First-principles data

r²SCAN predicts that H located at the Σ7 (321)[1̄11] symmetrical tilt grain boundary in body-centred cubic W (one solute per 0.94 nm² of boundary area) (remark: not checked against measurements) has a ΔE_seg,FS from interstitial bulk W, minimum-energy site on either fracture surface, negative if bound of -1.99 eV.